Simulation summary

| formula | symmetry | functional | remark | result |
|---|---|---|---|---|
| ZnSiAsP | I2$_{1}$2$_{1}$2$_{1}$ | HSEsol | - | formation energy from the elements -0.32 eV atom⁻¹ |
| Ag2TeF6 | P42/mnm | r2SCAN0 | - | formation energy from the elements -1.73 eV atom⁻¹ |
| calcite-type vanadium borate | - | Boltzmann equation in r2SCAN+U | without scattering by spins | lattice thermal conductivity anisotropy κ$_{max}$/κ$_{min}$ at 300 K (r2SCAN+U, BTE) 1.04; lattice thermal conductivity along the least conductive direction at 300 K (BTE, r2SCAN+U) 31.18 W/mK; mean phonon thermal conductivity κ$_{ph}$ at 300 K calculated using r2SCAN with a Hubbard U correction 32.11 W/mK |
| In$_{5}$SnSb$_{3}$Te | P1 | Boltzmann equation in r2SCAN | without scattering by electrons | lattice thermal conductivity anisotropy ratio κ$_{max}$/κ$_{min}$ at 300 K (BTE, r2SCAN) 1.02; lowest directional κ$_{L}$ at 300 K (r2SCAN, phonon BTE) 5.83 W/mK; average κ$_{L}$ at 300 K (BTE, r2SCAN) 5.91 W/mK |